We ran PET-OMAD-S (machine-learned potential) on substitutional tellurium on the selenium site in Cu3Se2 in Cm (on 1 of 12 sublattice sites) and found that its substitution energy is 0.39 eV.
We ran PET-OMat-S (machine-learned potential) on Nb substituting for W in TaWSe4 in P-6m2 (1 in 4) (remark: doubtful: it includes the strain energy of another functional's geometry) and found that its substitution energy is -1.22 eV.
When substitutional oxygen on the carbon site in TaWC in P3m1 (on 1 of 9 sublattice sites) is calculated with SCAN (remark: doubtful: it includes the strain energy of another functional's geometry), the substitution energy is -0.20 eV.
When substitutional manganese on the hafnium site in HfTa2C3 in I4/mmm (on 1 of 5 sublattice sites) is calculated with WC (remark: doubtful: it includes the strain energy of another functional's geometry), the substitution energy is 3.42 eV.
When Sb substituting for Sn in CdSnS3 in R32 (1 in 6) is calculated with MACE-MPA-0 (machine-learned potential), the substitution energy is 0.70 eV.
When B substituting for Ge (next to 2 Ge and 2 Si) in Ge5Si in Cm (under +1% of biaxial strain in the (001) plane, 1 in 25) is calculated with DFT-PBEsol (remark: doubtful), the substitution energy is 0.82 eV.
When substitutional lead on the bismuth site in BiSeI in Pnma (on 1 of 8 sublattice sites) is calculated with MACE-MPA-0 (machine-learned potential), the substitution energy is -0.10 eV.
When substitutional rubidium on the silver site in AgCrSe2 in R3m (on 1 of 7 sublattice sites) is calculated with SevenNet-0 (machine-learned potential), the substitution energy is -1.32 eV.